First-principles data

r2SCAN+rVV10 run on monoclinic Hf₀.₅Zr₀.₅O₂, space group P21/c, with In on 12.5% and Nb on 12.5% of cation sites, unstressed, disorder represented by a single Hf₁₂Zr₁₂In₄Nb₄O₆₄ quasirandom cell (remark: not checked against measurements) finished: direction-averaged optical permittivity = 4.91
DFT-PBEsol run on polar orthorhombic (Pca21) Hf0.5Zr0.5O2 with Sr on 9.38% of the cation sites and compensating vacancies on 4.69% of the O sites, stress-free, one quasi-random Zr15Hf14Sr3O61 cell (remark: not checked against measurements) finished: direction-averaged optical permittivity = 5.09
DFT-PBEsol run on undoped tetragonal ZrO₂ (P42/nmc) with charge-uncompensated vacancies on 1.56% of O sites, clamping: polar-phase (111) plane at 0% biaxial strain, orientation: lowest in energy for this phase, cell: Zr₃₂O₆₃ (remark: not checked against measurements) finished: direction-averaged optical permittivity = 5.82
DFT-PBEsol run on tetragonal (P42/nmc) Hf0.5Zr0.5O2 with Al on 6.25% of the cation sites and compensating vacancies on 1.56% of the O sites, clamped to the polar phase's (001) plane at -3% biaxial strain, in its own lowest orientation, one quasi-random Hf15Zr15Al2O63 cell (remark: not checked against measurements; the tetragonal cell is distorted, and is tetragonal only on average) finished: direction-averaged optical permittivity = 5.19
DFT-PBEsol run on monoclinic (P21/c) ZrO2 with Y on 6.25% of the cation sites and Nb on 6.25% of the cation sites, stress-free, one quasi-random Zr28Y2Nb2O64 cell (remark: not checked against measurements) finished: direction-averaged optical permittivity = 5.36
DFT (r2SCAN) run on Er-doped, O-deficient tetragonal HfO₂ (P42/nmc) with Er on 18.8% of cation sites and compensating vacancies on 4.69% of O sites, unstressed, disorder represented by a single Hf₂₆Er₆O₆₁ quasirandom cell (remark: not checked against measurements; the tetragonal cell is distorted, and is tetragonal only on average; the cell is held, and may deform if free; nearer to cubic than to tetragonal) finished: direction-averaged optical permittivity = 4.57
DFT-PBEsol run on polar orthorhombic (Pca21) Hf0.5Zr0.5O2 with La on 3.12% of the cation sites, Y on 3.12% of the cation sites and compensating vacancies on 1.56% of the O sites, stress-free, one quasi-random Hf15Zr15LaYO63 cell (remark: not checked against measurements) finished: direction-averaged optical permittivity = 5.28
r2SCAN+rVV10 run on monoclinic HfO₂, space group P21/c, with Y on 6.25% and Ta on 6.25% of cation sites, unstressed, disorder represented by a single Hf₂₈Y₂Ta₂O₆₄ quasirandom cell (remark: not checked against measurements) finished: direction-averaged optical permittivity = 4.61
r2SCAN+rVV10 run on Sr-doped, O-deficient tetragonal ZrO₂ (P42/nmc) with Sr on 6.25% of cation sites and compensating vacancies on 3.12% of O sites, +2% biaxial strain relative to the polar phase's (111) plane, lowest-energy orientation for this phase, one Zr₃₀Sr₂O₆₂ SQS cell (remark: not checked against measurements; the tetragonal cell is distorted, and is tetragonal only on average) finished: direction-averaged optical permittivity = 4.92
hybrid DFT (HSE06) run on ZrO₂ in the monoclinic P21/c phase, Ta substituting on 12.5% of cation sites and N on 6.25% of anion sites, unstressed, disorder represented by a single Zr₂₈Ta₄O₆₀N₄ quasirandom cell (remark: not checked against measurements) finished: direction-averaged optical permittivity = 4.80
DFT (r2SCAN) run on Ga-doped, O-deficient tetragonal Hf₀.₅Zr₀.₅O₂ (P42/nmc) with Ga on 6.25% of cation sites and compensating vacancies on 1.56% of O sites, 0% biaxial strain relative to the polar phase's (111) plane, lowest-energy orientation for this phase, one Hf₁₅Zr₁₅Ga₂O₆₃ SQS cell (remark: not checked against measurements; the tetragonal cell is distorted, and is tetragonal only on average) finished: direction-averaged optical permittivity = 4.82
DFT (LDA) run on Sr-doped, O-deficient tetragonal Hf₀.₅Zr₀.₅O₂ (P42/nmc) with Sr on 3.12% of cation sites and compensating vacancies on 1.56% of O sites, -1% biaxial strain relative to the polar phase's (111) plane, lowest-energy orientation for this phase, one Zr₁₆Hf₁₅SrO₆₃ SQS cell (remark: not checked against measurements; the tetragonal cell is distorted, and is tetragonal only on average) finished: direction-averaged optical permittivity = 5.31
r2SCAN+rVV10 run on gallium and niobium co-doped tetragonal-phase ZrO₂ (P42/nmc), at 3.12% and 3.12% of cation sites, respectively, unstressed, disorder represented by a single Zr₃₀GaNbO₆₄ quasirandom cell (remark: not checked against measurements) finished: direction-averaged optical permittivity = 5.11
DFT (r2SCAN) run on tetragonal (P42/nmc) HfO2, clamped to the polar phase's (011) plane at +3% biaxial strain, in its own lowest orientation (remark: not checked against measurements; the tetragonal cell is distorted, and is tetragonal only on average) finished: direction-averaged optical permittivity = 4.65
DFT-PBEsol run on La–Sc co-doped polar o-phase Hf₀.₅Zr₀.₅O₂ (Pca2_1) with La on 6.25% and Sc on 6.25% of cation sites, compensated by vacancies on 3.12% of O sites, unstressed, disorder represented by a single Hf₁₄Zr₁₄La₂Sc₂O₆₂ quasirandom cell (remark: not checked against measurements; the polar phase is strongly distorted) finished: direction-averaged optical permittivity = 5.23
DFT-PBEsol run on monoclinic Hf₀.₅Zr₀.₅O₂, space group P21/c, with Al on 6.25% and Ta on 6.25% of cation sites, unstressed, disorder represented by a single Hf₁₄Zr₁₄Al₂Ta₂O₆₄ quasirandom cell (remark: not checked against measurements) finished: direction-averaged optical permittivity = 5.11